Bi5SbSe4Te5 (space group Cm), -1.2% isotropic strain within the (001) plane; GFN1-xTB (tight binding); strain energy E_s 1.601 meV/atom; mean in-plane stress σ_∥ (positive = tensile) -0.776 GPa
Mn2PtNi5 (space group P4/mmm), -3% uniaxial strain along [100], other dimensions held; PET-OMat-S (machine-learned potential); strain energy E_s 8.437 meV/atom; σ_uniaxial (tensile > 0) -7.582 GPa
ordered Ga0.5Al0.5P (space group P-4m2), -0.75% uniaxial deformation along [100]; GFN1-xTB (tight binding); strain energy E_s 0.403 meV/atom; σ_uniaxial (tensile > 0) -0.786 GPa
fcc titanium, +3% isotropic strain within the (110) plane; PET-OMat-S (machine-learned potential); strain energy E_s 12.05 meV/atom; mean in-plane stress σ_∥ (positive = tensile) 3.956 GPa
4H-tin diselenide, -4.5% isotropic strain within the (0001) plane; MACE-MPA-0+D3(BJ) (machine-learned potential); strain energy E_s 43.65 meV/atom; mean in-plane stress σ_∥ (positive = tensile) -6.588 GPa
demicheleite-(I) (bismuth sulfoiodide) (space group Pnma), -4.5% uniaxial deformation along [100]; PET-OMAD-S+D3(BJ) (machine-learned potential) (remark: doubtful: it relaxed to a cell whose proportions differ from the given one's by over 8%); strain energy E_s 8.196 meV/atom; σ_uniaxial (tensile > 0) -2.195 GPa
Ga2InO6Y (space group R3), (10-10) in-plane biaxial strain of +3%, no out-of-plane cell relaxation; SevenNet-0 (machine-learned potential); strain energy E_s 21.79 meV/atom; mean in-plane stress σ_∥ (positive = tensile) 9.001 GPa
ordered In0.75Ga0.25P (space group Cm), +0.5% uniaxial deformation along [001]; r2SCAN; strain energy E_s 0.172 meV/atom; σ_uniaxial (tensile > 0) 0.505 GPa
As2K2S6Sn (space group P-3), uniaxial ε_[11-20] = +1.5%, ε_⊥ = 0; PBE; strain energy E_s 1.278 meV/atom; σ_uniaxial (tensile > 0) 0.972 GPa
magnesium iodide (MgI2) (space group R-3m), -1.5% isotropic strain within the (0001) plane; PBEsol+D3(BJ); strain energy E_s 2.989 meV/atom; mean in-plane stress σ_∥ (positive = tensile) -1.047 GPa
ordered Mg0.2Zn0.8O (space group I-4m2), (110) in-plane biaxial strain of +3%, no out-of-plane cell relaxation; rigid-ion Morse (force field); strain energy E_s 18.13 meV/atom; mean in-plane stress σ_∥ (positive = tensile) 7.665 GPa
trigonal Te (space group P3121), +2.25% shear strain between [1-100] and [11-20]; PBE+D3(BJ); strain energy E_s 1.084 meV/atom; σ_shear 0.482 GPa
As4Ge2Sr3 (space group P2_1/c), -2% isotropic strain within the (001) plane; PBEsol; strain energy E_s 5.377 meV/atom; mean in-plane stress σ_∥ (positive = tensile) -1.603 GPa
ordered Sn0.1Si0.4Ge0.5 (space group Cm), -1% uniaxial deformation along [001]; GFN1-xTB (tight binding); strain energy E_s 0.834 meV/atom; σ_uniaxial (tensile > 0) -1.117 GPa
Pt2Co2GeSi3 (space group Pm), +2.4% biaxial strain in the (001) plane; PET-MAD-S 1.6 (machine-learned potential); strain energy E_s 13.18 meV/atom; mean in-plane stress σ_∥ (positive = tensile) 6.128 GPa
AsIn2N (space group P-4m2), -2% isotropic strain within the (001) plane; r2SCAN; strain energy E_s 5.788 meV/atom; mean in-plane stress σ_∥ (positive = tensile) -1.999 GPa
CuPdSn8 (space group C222), uniaxial ε_[100] = +2.4%, ε_⊥ = 0; MACE-MPA-0 (machine-learned potential); strain energy E_s 3.141 meV/atom; σ_uniaxial (tensile > 0) 1.647 GPa
O6RuSr2Ti (space group P4/mmm), +0.8% isotropic strain within the (001) plane; MACE-MPA-0 (machine-learned potential); strain energy E_s 1.332 meV/atom; mean in-plane stress σ_∥ (positive = tensile) 2.088 GPa
Ba3Ag2 (space group R-3), +2% uniaxial strain along [11-20], other dimensions held; MACE-MPA-0 (machine-learned potential); strain energy E_s 1.031 meV/atom; σ_uniaxial (tensile > 0) 0.388 GPa
sodium iron arsenide (NaFeAs) (space group P4/nmm), (001) in-plane biaxial strain of -3%, no out-of-plane cell relaxation; PET-OMat-S (machine-learned potential); strain energy E_s 11.32 meV/atom; mean in-plane stress σ_∥ (positive = tensile) -3.452 GPa
ordered Ge0.5Si0.5O2 (space group Cmmm), +1.5% isotropic strain within the (001) plane; PET-OMAD-S+D3(BJ) (machine-learned potential); strain energy E_s 5.322 meV/atom; mean in-plane stress σ_∥ (positive = tensile) 6.394 GPa
CdGeHfO6Zn (space group R3), +0.75% isotropic strain within the (0001) plane; PBE; strain energy E_s 1.351 meV/atom; mean in-plane stress σ_∥ (positive = tensile) 2.652 GPa
O8PbSiZr2 (space group I-4m2), uniaxial ε_[001] = +2.4%, ε_⊥ = 0; PBEsol; strain energy E_s 8.415 meV/atom; σ_uniaxial (tensile > 0) 8.929 GPa
β-quartz silica, -2% uniaxial deformation along [11-20]; Vashishta (force field); strain energy E_s 1.139 meV/atom; σ_uniaxial (tensile > 0) -1.358 GPa
Pb3SSnTe3 (space group P4/mmm), +1% isotropic strain within the (001) plane; PBEsol; strain energy E_s 2.515 meV/atom; mean in-plane stress σ_∥ (positive = tensile) 1.292 GPa
AsBa3N (space group Pm-3m), +1% uniaxial deformation along [111]; PBEsol; strain energy E_s 0.522 meV/atom; σ_uniaxial (tensile > 0) 0.598 GPa
ordered HgS0.75Te0.25 (space group I-42m), (001) in-plane biaxial strain of +2.4%, no out-of-plane cell relaxation; PBEsol; strain energy E_s 10.23 meV/atom; mean in-plane stress σ_∥ (positive = tensile) 2.406 GPa
ordered Ga0.75Al0.25P0.5As0.5 (space group Amm2), +2.4% uniaxial deformation along [010]; r2SCAN (remark: doubtful: it includes the strain energy of another functional's geometry); strain energy E_s 7.909 meV/atom
alpha-lead dioxide, -1% isotropic strain within the (100) plane; PET-OMAD-S+D3(BJ) (machine-learned potential); strain energy E_s 0.762 meV/atom; mean in-plane stress σ_∥ (positive = tensile) -0.908 GPa
CSi6Sn (space group P-42m), -0.5% isotropic strain within the (001) plane; SevenNet-l3i5 (machine-learned potential); strain energy E_s 0.340 meV/atom; mean in-plane stress σ_∥ (positive = tensile) -0.564 GPa
lithium scandium tetrafluoride (LiScF4) (space group R-3m), strained +4.5% in shear between [0001] and [1-100]; PET-OMat-S (machine-learned potential); strain energy E_s 2.265 meV/atom; σ_shear 1.475 GPa
La3Tl (space group Pm-3m), (001) in-plane biaxial strain of +1.5%, no out-of-plane cell relaxation; PET-MAD-S 1.6 (machine-learned potential); strain energy E_s 3.916 meV/atom; mean in-plane stress σ_∥ (positive = tensile) 1.289 GPa